r²SCAN on r²SCAN+rVV10 geometries predicts that an unsupported 6-cation-layer (010) slab cleaved from ferroelectric o-ZrO₂ (Pca21) (polar axis ∥ c, double-sided H₂O adsorption at 1 per 27 Å² per face) (remark: the same calculation in r2SCAN+rVV10 missed its lab check) has a surface energy per unit area (mean of both faces, relative to the crystal and free H2O at 0 K) of 0.79 J/m^2 and a binding energy per adsorbed H₂O relative to the pristine film (negative for favorable binding) of -1.797 eV.
HSE06 on r²SCAN+rVV10 geometries gives a freestanding Hf₀.₅Zr₀.₅O₂ membrane with (010) faces and 2 cation layers, derived from the centrosymmetric Pbcn polymorph (4.9 x 5.7 x 5.2 Å reference cell for hkl, interleaved Hf and Zr planes, uncovered surfaces) (remark: not checked against measurements; it may have no barrier to the lower form; only metastable) a surface energy per unit area (mean of both faces) of 2.36 J/m^2, an energy difference E − Em (m: bulk monoclinic P21/c phase) of 1985.2 meV per cation and an absolute difference in E_vac between the top and bottom surfaces of 0.32 eV.
r²SCAN on r²SCAN+rVV10 geometries gives a free-standing (110) film of 8 cation layers cut from polar orthorhombic (Pca21) HfO2 (polar axis c, with 3 HF taken up on each face per 36 Å² cell) (remark: not checked against measurements) a surface energy per unit area (mean of both faces, relative to the crystal and free HF at 0 K) of -1.07 J/m^2, an energy measured from the monoclinic (P21/c) bulk and a reservoir of free HF at 0 K of -242.6 meV per cation, an energy of the parent bulk crystal relative to the bulk monoclinic (P21/c) phase of 61.7 meV per cation and a binding energy per adsorbed HF relative to the pristine film (negative for favorable binding) of -2.195 eV.